{"formula": "CaIr3Si7", "sg": "R-3c, rhombohedral", "xc": "r2SCAN meta-GGA", "mean Bader basin volume (Ca) [Å³]": 11.6, "mean Bader basin volume (Ir) [Å³]": 22.2, "mean Bader basin volume (Si) [Å³]": 12.6}
{"formula": "Sr3IrN3", "sg": "P63/m, hexagonal", "xc": "r2SCAN meta-GGA", "mean Bader basin volume (Sr) [Å³]": 19.5, "mean Bader basin volume (Ir) [Å³]": 22.6, "mean Bader basin volume (N) [Å³]": 17.7}
{"formula": "Zn2SnTe4", "sg": "P-42m, tetragonal", "xc": "r2SCAN+rVV10", "mean Bader basin volume (Zn) [Å³]": 17.1, "mean Bader basin volume (Sn) [Å³]": 25.8, "mean Bader basin volume (Te) [Å³]": 40.0}
{"formula": "Tl3AgCr4O14", "sg": "C2/c, monoclinic", "xc": "r2SCAN meta-GGA", "mean Bader basin volume (Tl) [Å³]": 27.4, "mean Bader basin volume (Ag) [Å³]": 17.4, "mean Bader basin volume (Cr) [Å³]": 7.2, "mean Bader basin volume (O) [Å³]": 15.6}
{"formula": "CsBaCuBr4", "sg": "P21/m, monoclinic", "xc": "r2SCAN+rVV10", "mean Bader basin volume (Cs) [Å³]": 39.0, "mean Bader basin volume (Ba) [Å³]": 27.1, "mean Bader basin volume (Cu) [Å³]": 14.9, "mean Bader basin volume (Br) [Å³]": 37.4}
{"formula": "Fe3Pd12Ga", "sg": "P4/mmm, tetragonal", "xc": "r2SCAN meta-GGA", "mean Bader basin volume (Fe) [Å³]": 10.8, "mean Bader basin volume (Pd) [Å³]": 15.6, "mean Bader basin volume (Ga) [Å³]": 12.0}
{"formula": "CsRbNbF6", "sg": "P-31c", "xc": "r2SCAN meta-GGA", "mean Bader basin volume (Cs) [Å³]": 38.4, "mean Bader basin volume (Rb) [Å³]": 28.9, "mean Bader basin volume (Nb) [Å³]": 11.0, "mean Bader basin volume (F) [Å³]": 18.1}
{"formula": "Li3Sn2", "sg": "P21/m, monoclinic", "xc": "r2SCAN meta-GGA", "mean Bader basin volume (Li) [Å³]": 4.1, "mean Bader basin volume (Sn) [Å³]": 43.5}
{"formula": "YMgRh4Sb2", "sg": "R-3m", "xc": "r2SCAN meta-GGA", "mean Bader basin volume (Y) [Å³]": 14.9, "mean Bader basin volume (Mg) [Å³]": 4.9, "mean Bader basin volume (Rh) [Å³]": 20.1, "mean Bader basin volume (Sb) [Å³]": 19.7}
{"formula": "KSrTaSe4", "sg": "P21/m, monoclinic", "xc": "r2SCAN+rVV10", "mean Bader basin volume (K) [Å³]": 22.1, "mean Bader basin volume (Sr) [Å³]": 20.0, "mean Bader basin volume (Ta) [Å³]": 15.8, "mean Bader basin volume (Se) [Å³]": 39.9}
{"formula": "YB12H12", "sg": "C2/c, monoclinic", "xc": "r2SCAN meta-GGA", "mean Bader basin volume (Y) [Å³]": 19.6, "mean Bader basin volume (B) [Å³]": 6.7, "mean Bader basin volume (H) [Å³]": 10.9}
{"formula": "Y3Sc2", "sg": "C2/c, monoclinic", "xc": "r2SCAN meta-GGA", "mean Bader basin volume (Y) [Å³]": 28.4, "mean Bader basin volume (Sc) [Å³]": 32.2}
{"formula": "RuSbPo", "sg": "P21/c", "xc": "r2SCAN meta-GGA", "mean Bader basin volume (Ru) [Å³]": 19.0, "mean Bader basin volume (Sb) [Å³]": 24.4, "mean Bader basin volume (Po) [Å³]": 27.5}
{"formula": "TlBiCuCl6", "sg": "C2, monoclinic", "xc": "r2SCAN+U+rVV10", "mean Bader basin volume (Tl) [Å³]": 32.2, "mean Bader basin volume (Bi) [Å³]": 20.6, "mean Bader basin volume (Cu) [Å³]": 11.1, "mean Bader basin volume (Cl) [Å³]": 32.0}
{"formula": "Y[B(OH)4](SO4)·2H2O", "sg": "P-1, triclinic", "xc": "r2SCAN+rVV10", "mean Bader basin volume (Y) [Å³]": 11.9, "mean Bader basin volume (H) [Å³]": 1.8, "mean Bader basin volume (B) [Å³]": 1.1, "mean Bader basin volume (S) [Å³]": 3.5, "mean Bader basin volume (O) [Å³]": 16.1}
{"formula": "V2Ni3Pt", "sg": "Pmm2, orthorhombic", "xc": "r2SCAN meta-GGA", "mean Bader basin volume (V) [Å³]": 9.4, "mean Bader basin volume (Ni) [Å³]": 11.9, "mean Bader basin volume (Pt) [Å³]": 17.5}